DFT results

Task: estimate the AK13 result for MgCd3Hg2Te6 (space group P3m1).
Answer: calculated widest gap near the Fermi level 0.829 eV and calculated gap between filled and empty levels 0.829 eV

Q: What does TM give for a (110)-oriented surface of ordered Hf0.2Ti0.8N (space group I4/mmm) (t_film = 8.6 Å)?
A: The calculated band gap is 0.00 eV.

Task: estimate the DFT (PBEsol) result for a neutral Si-on-Ru antisite (14-fold site) in WRu5Si4 (space group P4/mmm) (40-atom cell).
Answer: density of states within about 0.4 eV of the Fermi level 0.330 states/eV per atom

Task: estimate the DFT (PBEsol) result for a (100)-oriented surface of TiCoNi2Si2 (space group P21/m) (t_film = 11.4 Å).
Answer: density of states within about 0.2 eV of the Fermi level 0.786 states/eV per atom

Task: estimate the DFT (PBEsol) result for LaGaSbBi (space group C2221).
Answer: volume 27.9 Å³/atom

Q: What does r2SCAN+D3(BJ) give for a free-standing 2D crystal of ordered HfS1.5Se0.5 (space group Pm) (4L)?
A: The cleavage energy is 0.35 J/m2.

Task: estimate the MGGAC result for the (100) surface of VNi2Ga (space group I4/mmm) (7.8 Å film).
Answer: work function 4.75 eV

Q: What does DFT (r2SCAN) give for TiO (titanium monoxide) (space group Fm-3m)?
A: The bulk modulus is 240 GPa.

Task: estimate the HISS result for a (110)-oriented surface of Sr2Sn2Bi (space group Cmmm) (t_film = 4.4 Å).
Answer: calculated band gap 0.00 eV

Task: estimate the hybrid DFT (HSE06) result for the point defect v_V^0 in Ti2V2C3N (space group R-3m) (32-atom cell, chemical potentials of the pure elements) (remark: doubtful: it includes the strain energy of another functional's geometry).
Answer: formation energy 5.48 eV

Q: What does DFT (PBEsol) give for the point defect Cl_B (site 1 of 2) in Ta3AlB8 (space group P6/mmm) (Cl doping level: 4.17%)?
A: The density of states within about 0.4 eV of the Fermi level is 0.207 states/eV per atom.

Task: estimate the vdW-DF-C09 result for a (010)-oriented surface of ZnSnPSb (space group Cc) (t_film = 12.7 Å).
Answer: ionization potential 4.76 eV

Task: estimate the hybrid DFT (HSE06) result for a (100)-oriented surface of ordered Mg0.5Cd0.5S (space group P-4m2) (t_film = 14.2 Å).
Answer: surface energy 0.50 J/m2

Task: estimate the DFT (PBEsol) result for CaLa2Zn (space group P4mm).
Answer: density of states within about 0.4 eV of the Fermi level 1.134 states/eV per atom

Q: What does v2-sregTM give for a (10-11)-oriented surface of AlB2-type tantalum diboride (space group P6/mmm) (t_film = 8.3 Å)?
A: The work function is 4.42 eV.
When TaB2 (P6/mmm) is measured, the work function is 4.09 eV (298 K).

Task: estimate the DFT (r2SCAN) result for a (101)-oriented surface of Zr4VN4 (space group I4/m) (t_film = 7.6 Å).
Answer: surface energy 2.35 J/m2